Calculated properties

At the the study of a defect (r²SCAN, against HSE06's band edges) level, a Sb-for-Sn substitution (SbSn) in magnesium beryllium tin phosphide MgBeSn2P4 in I-4 shows a defect formation energy for a midgap Fermi level, minimized over the allowed atomic chemical potentials of 1.22 eV and a ΔHf of the defect at EF = E_VBM + Eg/2 on its energetically preferred site, in its most favorable growth limit of 1.05 eV.

At the r²SCAN+rVV10 level, SbAsSe3 in Pnma shows a D_calc of 5.46 g/cm3, an energy relative to the most stable decomposition products of 25 meV/atom and a cohesion energy of 2.98 eV per atom.

At the DFT (r2SCAN) level, Hg3BeS4 in I-42m shows a r2SCAN high-frequency relative permittivity of 7.93.

According to DFT (PBEsol), the (211) facet of magnesium nickel carbide MgNi3C in Pm-3m (non-spin-polarized) has a specific surface energy of 2.2 J m-2.

At the DFT (r2SCAN) level, ThS in Fm-3m shows a shear modulus G of 41 GPa and an elastic modulus (E) of 110 GPa.

At the r²SCAN+U level, the lutetium indium tungsten oxide Lu7InW8O32 in C2 shows a D_calc of 9.77 g/cm3 and an energy relative to the most stable decomposition products of 18 meV/atom.

At the DFT (r2SCAN) level, the rubidium copper oxide RbCu3O2 in P-3m1 shows a D_calc of 4.38 g/cm3, an energy relative to the most stable decomposition products of 11 meV/atom and a cohesion energy of 3.80 eV per atom.

According to DFT (r2SCAN), the yttrium hafnium oxide Y2HfO5 in Cmcm has a position of the hole polaron level relative to the valence band edge of 2.02 eV, a self-trapping energy EST of a hole of 0.70 eV and an energy level above the VBM of a hole self-trapped on O of 2.02 eV.

According to DFT (r2SCAN), a neutral La vacancy in LaAgSb2 in P4/nmm has a total magnetic moment difference (cell with one vacancy minus perfect cell) of 0.00 μB.

According to HSE06, as a correction to r²SCAN+rVV10, the (110) facet of MgBeSi2P4 in I-4 (remark: from the mean of two faces 0.8 eV apart) has a HSE06 ionization potential of 5.95 eV and a hybrid-functional (HSE06) electron affinity at the most stable facet of 3.99 eV.

At the r²SCAN+rVV10 level, the actinium nickel chloride Ac2Ni2Cl in R-3m shows a calculated energy band gap of 0.0 eV.

At the DD-r²SCANH with spin-orbit coupling level, ZrTiS6 in Pm shows a calculated energy band gap of 1.6 eV.

At the DD-RSH-CAM with spin-orbit coupling level, cristobalite-type BAsO4 shows a calculated excess of the smallest direct bandgap over the fundamental bandgap at the DD-RSH-CAM level of 0.38 eV.

At the r²SCAN+rVV10 level, the barium magnesium sulfide BaMg2S3 in Immm shows a formation enthalpy of -1.9 eV per atom.

At the DFT (r2SCAN) level, AgZnAl in Amm2 shows a bulk modulus B0 of 99 GPa.

According to hybrid DFT (HSE06), CaTm2Se4 in P2/m (remark: 4f levels left out) has a calculated energy band gap of 2.0 eV.

Experimentally, LiInS2 (Pna21) has a density of 3.52 g/cm³ (single crystal, as-grown, yellowish). According to r²SCAN+rVV10, LiInS2 in Pna21 has a D_calc of 3.42 g/cm3, an energy relative to the most stable decomposition products of -47 meV/atom and a cohesion energy of 3.73 eV per atom.

At the the study of a defect (r²SCAN+rVV10, against HSE06's band edges) level, the Cu interstitial (Cu_i) in bismuth sulfide Bi2S3 in Pnma shows a defect formation energy for a midgap Fermi level, minimized over the allowed atomic chemical potentials of -0.26 eV and a ΔEf of the interstitial (EF at mid-gap, μ of the pure element) of -0.26 eV.

At the Boltzmann equation in PET-MAD, on a structure that the potential relaxed and DFT didn't level, the strontium bismuth oxide SrBi2O6 in P-31m (temperature: 300) shows a proportion of lattice thermal conductivity due to interband phonon tunnelling at 300 K (Boltzmann transport, machine-learned interatomic potential) of 2.50 %, a relative contribution of four-phonon processes to the scattering of heat-carrying modes at 300 K, from the Boltzmann transport equation with a machine-learned potential of 6.1 %, a phonon mean free path at which the normalized cumulative κL reaches 0.5 (BTE with an MLFF, T = 300 K) of 39.6 nm, a κph(300 K) along a from Boltzmann transport with a machine-learned force field of 7.61 W/mK, a κL along b at 300 K (BTE, MLIP) of 7.61 W/mK and a c-axis phonon thermal conductivity κph at T = 300 K (Boltzmann transport equation, MLFF) of 3.92 W/mK.

At the DFT (r2SCAN) level, Ni3Ga7 intermetallic in Im-3m shows a mean atomic volume of 15 Å3/atom.

According to DFT (PBEsol), the (130) facet of CrB-type HfAl has an E_vac − EF of 4.2 eV.

According to DFT (r2SCAN), the (213) surface of W5Si3 in I4/mcm has a specific surface energy of 1.9 J m-2.

In experiments on V3As (Pm-3n), the band gap is 0 eV (A15, a metal, no gap). According to DFT (r2SCAN), A15 V3As in Pm-3n has a calculated energy band gap of 0.0 eV.

According to r²SCAN+rVV10, the (0001) facet of Ti2PSe2 in R-3m has a specific surface energy of 0.2 J m-2.